formula  space group  theory  remark  result
In4SbAsBi2  I-4  r²SCAN  -  calculated band-gap energy 0.00 eV
MoFeMn2O6  R3  GGA-PBEsol  doubtful; without LO-TO splitting  top zone-centre optical mode 557 cm⁻¹